DFT results

compound & space group & case & theory & remark & result \\
\hline
Nb3In & Pm-3n & Ir substituting for In, 1 in 8 & r2SCAN & - & lattice constant a 5.286 Å; mean distance from the doped site to its 12 nearest neighbours 2.893 Å; change in volume per atom -1.165 % \\
AlVO$_4$ & F$\bar{4}$3m & Cd replacing Al, on 1 of 8 sublattice sites & PBEsol & - & net spin moment of the cell 1 μB; largest spin moment on one atom 0.071 μB \\
LaAgSeTe & P2$_1$/c & S replacing Te, on 1 of 8 sublattice sites & PBEsol & - & substitution energy -0.3 eV \\
Ti3Co2Cu & - & (110) film, about 8 Å thick, with Ir for the outermost Co & HSE06 & - & density of states within about 0.2 eV of the Fermi level 0.526 states/eV per atom; spin polarisation near the Fermi level 20.77 %; largest spin moment on one atom 1.733 μB \\
Hf$_4$Se & I$\bar{4}$2d & (100) surface plane, film 16.5 angstroms in thickness & PBEsol & - & density of states within about 0.2 eV of the Fermi level 0.684 states/eV per atom \\
Ir$_4$NiCuGa$_2$ & P4/mmm & Pt replacing Ni, on 1 of 4 sublattice sites & PBEsol & - & density of states within about 0.4 eV of the Fermi level 0.860 states/eV per atom; spin polarisation near the Fermi level -5.93 %; net spin moment of the cell 4.311 μB; largest spin moment on one atom 0.716 μB \\
Au$_3$AgSn$_2$ & Cmcm & (010) surface plane, film 7.6 angstroms in thickness & HSE06 & doubtful: it includes the strain energy of another functional's geometry & surface energy 0.7 J/m2 \\
WP2 & Cmc21 & (100) surface, 4.7 Å film & GAM & - & work function 4.5 eV \\
Pd$_3$As & P1 & neutral H interstitial, 32-atom supercell & r2SCAN & - & largest shift of a host atom 0.066 Å \\
HfTi2Bi & P21/m & - & r2SCAN & - & volume 20 Å³/atom \\
RbIn$_4$I$_5$ & - & (100) thin film, roughly 11 Å in thickness, a {310} face of the cubic parent, outermost indium substituted with thallium & HSEsol & - & electron affinity 2.4 eV \\
V$_2$Mo & Fd$\bar{3}$m & - & r2SCAN & - & lattice constant a 6.985 Å \\